Computed values

Compound, Theory, Surface energy per unit area [J/m^2]
TiNiSi-type LaPdSn (010) surface, DFT (PBEsol), 1.05